NbTiCN (space group I4_1md) was studied in PBE, where its calculated band gap equals 0.00 eV.
orthorhombic palladium monosilicide was studied in PET-OMAD-S (machine-learned potential), where its bulk modulus B0 equals 158 GPa.
ordered Ga0.5Al0.5Sb (space group I-42d) was studied in PBEsol, where its S-wave velocity of the polycrystalline material equals 2.478 km s⁻¹ and its θD^el equals 267.1 K.
Ti2HfC3 (space group P-3m1) was studied in PBEsol, where its near-Fermi-level density of states (DOS, window half-width ≈ 0.2 eV) equals 0.149 states/eV per atom, its polycrystalline shear modulus in the Voigt-Reuss-Hill approximation equals 184.1 GPa, its polycrystalline Young's modulus (Hill) equals 446.1 GPa, its elastic constant C11 equals 498.1 GPa, its elastic constant C12 equals 131.7 GPa and its elastic constant C13 equals 144.2 GPa.
WVGe4 (space group P4/mmm) was studied in PBEsol, where its enthalpy of formation equals -0.14 eV atom⁻¹.
Within PET-OMAD-S (machine-learned potential), FeSi-type ruthenium monosilicide (space group P2_13) is found to have a polycrystalline shear modulus in the Voigt-Reuss-Hill approximation of 90.71 GPa, a polycrystalline Young's modulus (Hill) of 236.9 GPa, an elastic constant C11 of 285.0 GPa, an elastic constant C12 of 162.4 GPa, an elastic constant C44 of 117.9 GPa and a Poisson's ratio (Voigt–Reuss–Hill average) of 0.306.
Within EAM (force field), AgCuAl (space group P3m1) is found to have a bulk modulus B0 of 120 GPa.
Experimentally, Ir (Fm-3m) has a band gap of 0 eV (fcc, a metal, no gap). fcc Ir (space group Fm-3m) was studied in revPBE, where its calculated band gap equals 0.00 eV.
Within PBE+D3(BJ), ZnSiN2 (zinc silicon nitride) (space group P3m1) is found to have an electron effective mass of 0.29 m₀.
Within MACE-MPA-0 (machine-learned potential), B2 YZn (space group Pm-3m) (-3% uniaxial strain along [001]) is found to have an energy relative to the unstrained structure of 3.551 meV/atom and a σ (uniaxial, tension positive) of -1.547 GPa.
Within r2SCAN, InGaP2 (space group R-3m) is found to have an enthalpy of formation of -0.05 eV atom⁻¹.
AlBAs2 (space group P-4m2) (under biaxial strain of +1% in the (001) plane) was studied in r2SCAN, where its atomic volume equals 18.4 Å^3/atom.